DFT results

## diamond cubic Si (space group Fd-3m), interstitial C, charge -1, spin 1/2, about Cs symmetry, nucleus: Si with 1 C at 1.80 Å and 3 Si at 2.33 to 2.44 Å, 3.02 Å from the atom with the most spin
PBEsol on HSE06 geometries results
atomic spin population (Voronoi partitioning): 0.015 electrons

## monoclinic HfO$_{2}$, Al$_{Hf}$–F$_{O}$ pair, charge +1, spin 1/2, on the O site with 3 Hf at a mean 2.08 Å, about C1 symmetry, nucleus: F with 2 Hf at 2.21 Å and 1 Al at 2.35 Å, part of the defect, 2.63 Å from the atom with the most spin
r2SCAN on HSE06 geometries results
remark: a lower, rearranged state exists
atomic spin population (Voronoi partitioning): 0.003 electrons

## 4H-SiC, As$_{Si}$–N$_{i}$ pair, 4H polytype, charge +1, spin 1/2, on the quasi-cubic site of Si, about C1 symmetry, nucleus: Si with 4 C at 1.80 to 1.88 Å, 1.8 Å from the atom with the most spin
HSE06 results
atomic spin population (Voronoi partitioning): 0.006 electrons
integrated s spin density inside the atomic PAW sphere: -0.004 electrons
PAW-sphere p spin population of the atom: -0.011 electrons
atomic d spin population ρ$_{d}$ (PAW sphere): 0.012 electrons

## α-quartz SiO$_{2}$ (space group P3$_{2}$21), Ir$_{Si}$, charge +2, spin 1/2, about C2 symmetry, nucleus: Si with 4 O at 1.58 to 1.74 Å, 3.23 Å from the atom with the most spin, mean of 2 alike
PBEsol on HSE06 geometries results
atomic spin population (Voronoi partitioning): 0.001 electrons